ZrRuCoAl (space group F-43m) by DFT (PBEsol) => bulk modulus K 195 GPa
AgScSeTe (space group R3m) by DFT (PBEsol) => bulk modulus K 55 GPa
Fe2Pt2PdMn2Ni (space group C2/m) by HSE06 hybrid DFT (remark: doubtful: it relaxed to a cell whose proportions differ from the given one's by over 8%) => bulk modulus K 147 GPa
Mn6FeGaO2 (space group Fm-3m) by PET-OMat-S (machine-learned potential) => bulk modulus K 66 GPa
BaSn3S4 (space group Cmmm) by AM05 => bulk modulus K 54 GPa
Hf5Mn4Cu (space group P4/mmm) by r2SCAN meta-GGA (remark: doubtful) => bulk modulus K 67 GPa
CePtSi (space group P6_3/mmc), keeping the CeNiSi lattice by r2SCAN meta-GGA => bulk modulus K 188 GPa
BiVF6 (space group Fm-3m) by PET-OMat-S (machine-learned potential) => bulk modulus K 81 GPa